When Sb4As2PNF2 (Cm) is calculated with DFT-PBE (remark: doubtful: the cell and its end members may not have kept one structure), the energy of mixing ΔE_mix (reference states: Sb2AsPF and Sb2AsNF, both in space group C2/m) is 26.21 meV atom⁻¹.